DFT results

LAK on r2SCAN geometries run on InGaZnO₄ (amorphous, low density, 5.53 g/cm³), In atom (neighbours O at 2.11, 2.15, 2.18, 2.21, 2.21 and 2.24 Å; nearest metal Ga at 2.94 Å; 4.65 Å from the defect) at an O vacancy (charge +1; the missing O was bonded to 2 Ga and 3 Zn; nearest metals Ga at 1.6 Å, Zn at 2.3 Å, Zn at 2.4 Å, Ga at 2.4 Å and Zn at 2.4 Å) (remark: not checked against measurements; a learned potential made the glass; the isotropic part lacks core polarization; this form is never the stable one in HSE06) finished: isotropic hyperfine constant A_iso of ¹¹⁵In = 75.3 MHz, smallest-magnitude principal value of the ¹¹⁵In hyperfine tensor = 73.1 MHz, A_mid(¹¹⁵In) (hyperfine principal value of intermediate magnitude) = 73.5 MHz, principal hyperfine parameter Aii of ¹¹⁵In (largest in magnitude) = 79.1 MHz